Simulation summary

| crystal | method | remark | F-C distance in the transition state (breaking bond) [Å] | net Bader charge on the adsorbate in the transition state [e] | zero-point correction to the forward barrier [eV] |
|---|---|---|---|---|---|
| elementary step CF2CCHCCF* + * → CCCHCCF2* + F* on θ-CuAl2(001) with Al termination | rev-vdW-DF2 | the saddle has no imaginary mode on a rigid slab; the saddle is mainly another motion than the bond's breaking | 1.41 | -3.45 | -0.02 |